Calculated properties

HSE06 predicts that a Cr-on-Fe substitution (Cr_{Fe}) in triclinic iron rhodium selenide (FeRh2Se4) (P-1, No. 2) (on 1 of 4 sublattice sites) (remark: doubtful: the cells may be in different spin or electronic states, so their differences needn't come from the stated change) has a density of states N(E) averaged over approximately E_F ± 0.4 eV of 0.169 states/eV per atom, a DOS spin polarization near E_F of -29.96 %, a net spin magnetization integrated over the cell of 1.882 μB and a maximum site-projected spin moment of 3.245 μB. HSE06 predicts that a (100)-oriented orthorhombic ClO4Tl surface (film 9.3 angstroms in thickness) has a computed band gap of 6.25 eV. r2SCAN+rVV10 gives rhombohedral cadmium manganese bromide (CdMnBr4) (R-3m, No. 166) a maximum site-projected spin moment of 4.527 μB. BLYP+D3(BJ) gives the neutral Zn vacancy (V_{Zn}) in trigonal cesium potassium zinc arsenide (CsKZn2As2) (P-3m1, No. 164) (24-atom cell, chemical potentials of the pure elements) (remark: doubtful: it includes the strain energy of another functional's geometry) a defect formation enthalpy ΔH_f of 1.58 eV. r2SCAN predicts that a vanadium-on-S substitution in tetragonal magnesium sulphate (I-4, No. 82) (on 1 of 4 sublattice sites) has a net spin magnetization integrated over the cell of 1 μB and a maximum site-projected spin moment of 0.235 μB. HSE06 gives thortveitite (scandium disilicate) a computed maximum bandgap in the neighbourhood of the Fermi energy of 6.367 eV and a computed occupied-unoccupied gap of 6.367 eV. r2SCAN gives a Zr-on-W substitution (Zr_{W}) (11-fold site) in monoclinic intermetallic WAl3 (C2/m, No. 12) (12.5% Zr-doped) a length of lattice vector a of 16.41 angstrom, a unit cell dimension b of 3.661 angstrom, a c-axis lattice parameter of 8.322 angstrom, an average of the 11 shortest interatomic distances from the doping site of 2.833 angstrom and a volumetric strain based on volume per atom of 1.923 %. AM05 gives monoclinic tantalum tungsten molybdenum germanide (TaW2MoGe8) (Pm, No. 6) a density of states N(E) averaged over approximately E_F ± 0.4 eV of 0.312 states/eV per atom. HSE06 predicts that P substituting for Se in AgIn5S4Se4 (P-42m) (1 in 8) (remark: doubtful: a missing or small moment may come from starting with too little spin, or none) has a computed maximum bandgap in the neighbourhood of the Fermi energy of 0.694 eV, a computed occupied-unoccupied gap of 0.000 eV, a net spin magnetization integrated over the cell of 0.000 μB and a maximum site-projected spin moment of 0.000 μB. HISS gives rhombohedral titanium palladium nitride (Ti2PdN) (R-3m, No. 166) a computed band gap of 0.00 eV. AM05 gives a (110)-oriented tetragonal intermetallic Co5Pd surface (P4/mmm, No. 123) (film 3.6 angstroms in thickness) (remark: doubtful) a DOS spin polarization near E_F of -76.33 %. r2SCAN predicts that a Hf-on-Ca substitution (Hf_{Ca}) in monoclinic calcium yttrium copper germanide (Ca2YCu4Ge4) (C2/m, No. 12) (on 1 of 6 sublattice sites) has a length of lattice vector a of 7.864 angstrom, a unit cell dimension b of 13.80 angstrom, a c-axis lattice parameter of 4.178 angstrom, an average of the 12 shortest interatomic distances from the doping site of 2.935 angstrom and a volumetric strain based on volume per atom of -1.835 %. r2SCAN gives B4PAsSb2 (R3m) an electron effective mass of 0.31 m_0. r2SCAN predicts that the neutral Ti vacancy (V_{Ti}) in tetragonal intermetallic TiTaIr2 (P4/mmm, No. 123) (32-atom supercell) has an average outward displacement of the defect's nearest neighbors of -0.039 angstrom and a max. displacement of host atoms of 0.192 angstrom. HSE06 predicts that orthorhombic GePt2SiZr2 (Pmn21, No. 31) has a computed band gap of 0.00 eV. r2SCAN predicts that a Cd-on-Ag substitution (Cd_{Ag}) (3-fold site) in monoclinic calcium ruthenium silver oxide (Ca2RuAg3O6) (C2/m, No. 12) (on 1 of 9 sublattice sites) (remark: not the ground state) has a net spin magnetization integrated over the cell of 8 μB and a maximum site-projected spin moment of 1.725 μB.